## gas-phase dissociative ionization e⁻ + RhCp(OH2) → Rh(OH2)⁺ + Cp + 2 e⁻
ωB97M-V//ωB97X-D3(BJ) results
remark: not checked against measurements; a structure keeps a stray imaginary mode
thermochemical threshold energy at 0 K: 9.48 eV

## the gas-phase dissociative electron attachment e⁻ + ZrCl(OH)2 → ZrCl(OH)⁻ + OH
r2SCAN-D4//ωB97X-D3(BJ) results
remark: not checked against measurements
thermochemical threshold energy at 0 K: 4.73 eV

## gas-phase electron-impact dissociative ionization e + SbO(OH) → Sb(OH)⁺ + O + 2e
ωB97M-V//ωB97X-D3(BJ) results
remark: not checked against measurements
thermochemical threshold energy at 0 K: 12.64 eV

## the gas-phase dissociative ionization e⁻ + Ta(NtBu)H → Ta(NtBu)⁺ + H + 2 e⁻
CCSD(T)//ωB97X-D3(BJ) results
remark: not checked against measurements; a ground state's spin is unsure; lacks the spin-orbit correction
thermochemical threshold energy at 0 K: 9.43 eV

## the gas-phase ion-pair formation e⁻ + Mg(NH2)(OiPr) → Mg(OiPr)⁺ (rearranged) + NH2⁻ + e⁻
PBE0-D3(BJ)//ωB97X-D3(BJ) results
remark: not checked against measurements
thermochemical threshold energy at 0 K: 9.96 eV

## electron-impact dissociative attachment of CHF2O gas forming HCOF and F⁻, parent molecule: difluoromethoxy radical
CCSD(T)//ωB97X-D3(BJ) results
remark: not checked against measurements
thermochemical threshold energy at 0 K: -2.31 eV

## gas-phase dissociative electron attachment e⁻ + Al(acac)3 → Al(acac)2 + acac⁻, acac: acetylacetonato
ωB97M-V//ωB97X-D3(BJ) results
remark: not checked against measurements
thermochemical threshold energy at 0 K: 1.87 eV

## the gas-phase ion-pair formation e⁻ + AlH2(OtBu) → AlH2⁻ + OtBu⁺ (rearranged) + e⁻
CCSD(T)//ωB97X-D3(BJ) results
remark: not checked against measurements
thermochemical threshold energy at 0 K: 9.91 eV

## the gas-phase dissociative electron attachment e⁻ + AlCl(OH2) → Al(OH2) + Cl⁻
r2SCAN-D4//ωB97X-D3(BJ) results
remark: not checked against measurements; a structure keeps a stray imaginary mode
thermochemical threshold energy at 0 K: 1.55 eV

## gas-phase DEA channel GeCl2(OH) + e⁻ → GeCl2⁻ + OH
CCSD(T)//ωB97X-D3(BJ) results
remark: not checked against measurements
thermochemical threshold energy at 0 K: 0.79 eV

## the gas-phase ion-pair formation e⁻ + tBuOH → CH3C(CH2)(CH3)OH⁺ (rearranged) + H⁻ + e⁻, parent molecule: tert-butanol
PBE0-D3(BJ)//ωB97X-D3(BJ) results
remark: not checked against measurements
thermochemical threshold energy at 0 K: 9.40 eV

## gas-phase electron-impact dissociative ionization e + AlOCl2 → AlCl2⁺ + O + 2e
CCSD(T)//ωB97X-D3(BJ) results
remark: not checked against measurements
thermochemical threshold energy at 0 K: 12.38 eV

## gas-phase dissociative electron attachment e⁻ + c-C4H7F → C4H7⁻ (SMILES [CH]1CCC1) + F, parent molecule: fluorocyclobutane
CCSD(T)//ωB97X-D3(BJ) results
remark: not checked against measurements
thermochemical threshold energy at 0 K: 5.01 eV

## gas-phase dissociative electron attachment e⁻ + (CF3)2C=CH2 → CF3CCH2 + CF3⁻, parent molecule: hexafluoroisobutene
B2GP-PLYP-D3(BJ)//ωB97X-D3(BJ) results
remark: not checked against measurements
thermochemical threshold energy at 0 K: 2.80 eV

## electron-induced loss of a singly charged fluorine cation from gas-phase CHF2 leaving neutral CHF and 2 free electrons
CCSD(T)//ωB97X-D3(BJ) results
remark: not checked against measurements
thermochemical threshold energy at 0 K: 22.08 eV

## gas-phase dissociative ionization e⁻ + SiH(NMe2) → Si(NMe2) + H⁺ + 2 e⁻
PBE0-D3(BJ)//ωB97X-D3(BJ) results
remark: not checked against measurements
thermochemical threshold energy at 0 K: 16.69 eV